Calculated properties

BaIn [Cmcm], holes; r²SCAN with spin–orbit coupling (remark: The undoped crystal's own electrons and holes change the coefficient by 10 μV/K or more up to 10²¹ per cm³ at 300 K, up to 10²¹ at 600 K and up to 10²¹ at 900 K, and the second set's often at heavier doping and lower temperature too. Those values, of which some even have their sign reversed, hang on the overlap, and on giving electrons and holes the same relaxation time. r2SCAN can close a real gap. HSE06 gives these bands no gap); 600 K Seebeck coefficient when doped to 1e+18 carriers per cubic centimeter: -2 μV/K; 600 K Seebeck coefficient when doped to 1e+19 carriers per cubic centimeter: -2 μV/K; 600 K Seebeck coefficient when doped to 1e+20 carriers per cubic centimeter: -1 μV/K; 600 K Seebeck coefficient when doped to 1e+21 carriers per cubic centimeter: -1 μV/K
rhodium tin boride Rh₆Sn₅B₂ [P-62m, #189], holes in the valence band; HSE06 with spin–orbit coupling; 300 K Seebeck coefficient when doped to 1e+18 carriers per cubic centimeter: 5 μV/K; 300 K Seebeck coefficient when doped to 1e+19 carriers per cubic centimeter: 5 μV/K; 300 K Seebeck coefficient when doped to 1e+20 carriers per cubic centimeter: 5 μV/K; 300 K Seebeck coefficient when doped to 1e+21 carriers per cubic centimeter: 6 μV/K
silver bismuth sulfide Ag₃BiS₃ [R3c, #161]; r²SCAN with spin–orbit coupling (remark: The undoped crystal's own electrons and holes change the coefficient by 10 μV/K or more up to 10¹⁸ per cm³ at 900 K, and the second set's often at heavier doping and lower temperature too. Those values hang on the gap, and on giving electrons and holes the same relaxation time. r2SCAN usually makes a gap too narrow. HSE06 gives these bands a gap of 1.28 eV); undoped electrical conductivity over relaxation time along the a axis at 600 K: 0.0029 ×10¹⁸ per Ω m s; undoped electrical conductivity over relaxation time along the a axis at 900 K: 0.062 ×10¹⁸ per Ω m s; intrinsic electrical conductivity in the c direction divided by the relaxation time at 600 K: 0.0022 ×10¹⁸ per Ω m s; intrinsic electrical conductivity in the c direction divided by the relaxation time at 900 K: 0.051 ×10¹⁸ per Ω m s
Sr2SiSe4 [Ama2]; r²SCAN and r²SCAN+rVV10; high-frequency dielectric constant ε_∞: 5.09; ionic contribution to the dielectric constant: 5.41; optical refractive index: 2.26; birefringence Δn: 0.063; reflectance in the transparent region below the gap: 0.149; clamped-ion polarisability: 27.2 Å³ per formula unit
lithium tantalum oxide LiTa₃O₈ [P2₁/c, #14], holes in the valence band; r²SCAN with spin–orbit coupling; 600 K Seebeck coefficient when doped to 1e+18 carriers per cubic centimeter: 763 μV/K; 600 K Seebeck coefficient when doped to 1e+19 carriers per cubic centimeter: 565 μV/K; 600 K Seebeck coefficient when doped to 1e+20 carriers per cubic centimeter: 367 μV/K; 600 K Seebeck coefficient when doped to 1e+21 carriers per cubic centimeter: 178 μV/K
lanthanum indium telluride LaInTe₂ [Amm2, #38], holes in the valence band; HSE06 with spin–orbit coupling; max. power factor/τ (Seebeck magnitude ≥ 100 μV/K, T = 300 K): 6.2 ×10¹⁰ W/(m K² s); max. power factor/τ (Seebeck magnitude ≥ 100 μV/K, T = 600 K): 18 ×10¹⁰ W/(m K² s); max. power factor/τ (Seebeck magnitude ≥ 100 μV/K, T = 900 K): 42 ×10¹⁰ W/(m K² s)
anatase-type tantalum oxide nitride; r2SCAN; piezoelectric stress coefficient e_33 maximized over crystal orientation: 2.18 C/m2; largest longitudinal piezoelectric charge coefficient: 14.0 pC/N; maximum shear piezoelectric coefficient d: 33.1 pC/N; absolute value of the hydrostatic piezoelectric charge coefficient: 6.4 pC/N; maximum longitudinal g coefficient: 44.3 mV m/N; largest electromechanical coupling k_t²: 5.8 %
NiRuSbO₆ [P-31c, #163], for T = 600 K; r²SCAN+U; lattice thermal conductivity along the a axis within a single 100 nm grain: 4.1 W m⁻¹ K⁻¹; b-axis κ_ph within one 100 nm crystallite: 4.1 W m⁻¹ K⁻¹; c-axis lattice thermal conductivity of a single 100 nm grain: 2.9 W m⁻¹ K⁻¹
stannite CuZn2GaSe4 [I-42m], holes; r²SCAN with spin–orbit coupling (remark: The undoped crystal's own electrons and holes change the coefficient by 10 μV/K or more up to 10¹⁸ per cm³ at 900 K, and the second set's often at heavier doping and lower temperature too. Those values hang on the gap, and on giving electrons and holes the same relaxation time. r2SCAN usually makes a gap too narrow. HSE06 gives these bands a gap of 1.73 eV); maximum PF/τ at 300 K: 14 ×10¹⁰ W/(m K² s); maximum PF/τ at 600 K: 40 ×10¹⁰ W/(m K² s); maximum PF/τ at 900 K: 59 ×10¹⁰ W/(m K² s)
HgP2 [R3m], electrons; HSE06 with spin–orbit coupling; 300 K Seebeck coefficient when doped to 1e+18 carriers per cubic centimeter: -386 μV/K; 300 K Seebeck coefficient when doped to 1e+19 carriers per cubic centimeter: -209 μV/K; 300 K Seebeck coefficient when doped to 1e+20 carriers per cubic centimeter: -112 μV/K; 300 K Seebeck coefficient when doped to 1e+21 carriers per cubic centimeter: -31 μV/K
calcium niobium oxide Ca₆NbO₈ [Fm-3m, #225]; r2SCAN; average self-force constant of Ca: 144 N/m; average self-force constant of Nb: 371 N/m; average self-force constant of O: 134 N/m
BaCoP₂O₇ [P-1, #2]; r²SCAN+U; rms displacement of P along the a axis at 298 K: 0.077 Å; root-mean-square displacement of phosphorus atoms along b at 298 K: 0.092 Å; root-mean-square displacement of phosphorus along the c axis at 298 K: 0.076 Å; rms displacement of O along the a axis at 298 K: 0.103 Å; root-mean-square displacement of oxygen atoms along b at 298 K: 0.116 Å; root-mean-square displacement of oxygen along the c axis at 298 K: 0.097 Å
CuS₂ (copper disulphide) [Pnnm, #58]; r2SCAN; superconducting gap Δ: 0.071 meV; λ_L: 47 nm; SC coherence length (ξ): 1300 nm; γ (with electron-phonon mass enhancement): 4.3 mJ/(K² mol of formula units); total DOS at the Fermi level (both spins): 0.42 per eV per atom; ω_p: 5.0 eV
BaFe2O4 [Cmc21]; r²SCAN+U; phonon cutoff frequency: 793 cm⁻¹; highest long-wavelength LO phonon frequency ω_LO: 789 cm⁻¹; average phonon frequency: 320 cm⁻¹; Debye temp. (from avg. phonon frequency): 615 K; largest phonon band gap: 37 cm⁻¹; zero-point vibrational energy (ZPVE): 59.6 meV/atom
Ba₂CaB₆O₁₂ [R-3c, #167]; r2SCAN; NN B–O separation: 1.32 Å; NN Ca–O separation: 2.37 Å; NN Ba–O separation: 2.78 Å
CaAu2 [Imma]; r2SCAN; ω_p: 5.4 eV; v_F,rms: 0.90 ×10⁶ m/s; ω_log: 6.2 meV; Allen–Dynes root-mean-square phonon frequency ω_2: 9.7 meV; λ⟨ω²⟩: 31 meV²; phonon energy ħω where cumulative λ(ω) reaches λ/2: 5.6 meV
BaBe₂(BO₃)₂ [Fddd, #70]; r2SCAN; vibrational free energy at 50 K: 109 meV/atom; vibrational free energy at 100 K: 108 meV/atom; vibrational free energy at 200 K: 101 meV/atom; vibrational free energy at 298 K: 89 meV/atom; vibrational free energy at 600 K: 24 meV/atom; vibrational free energy at 1000 K: -111 meV/atom
Ag₂Ga₂Te₃S [C2, #5], for T = 300 K; r²SCAN+rVV10; frequency at which the normalised accumulated lattice thermal conductivity reaches 50%: 26 cm⁻¹; frequency at which the normalised accumulated lattice thermal conductivity reaches 90%: 83 cm⁻¹
CaVP₂O₇ [P-1, #2]; r²SCAN+U; isochoric specific heat capacity (298 K): 0.678 J/(g K)
yttrium cobalt palladium oxide Y₂CoPdO₆ [P2₁/c, #14]; r²SCAN+U; NN Pd–O separation: 2.01 Å; NN Co–O separation: 2.03 Å; NN Y–O separation: 2.24 Å
Ba₇Nb(BO₃)₆ [R-3, #148]; r2SCAN; root-mean-square displacement of oxygen along the c axis at 298 K: 0.104 Å; root-mean-square displacement of oxygen perpendicular to the c axis at 298 K: 0.114 Å
columbite-type zinc metavanadate, for T = 300 K; r2SCAN; cubic anharmonic force as a percentage of the harmonic force at classical thermal displacements: 15; Γ_4ph as a percentage of Γ_total for heat-carrying phonons: 9; coherence contribution to lattice thermal conductivity in percent: 23
Y3Ir2In3 [P-62m]; r2SCAN; ω_p (E ∥ a): 3.4 eV; ω_p (E ∥ c): 4.7 eV
Na2In2SiS6 [Cc]; r2SCAN; largest component of the Pockels tensor: 1.96 pm/V; max. electro-optic FOM (n³r): 16.8 pm/V; largest n³r divided by the dielectric constant along the field: 2.13 pm/V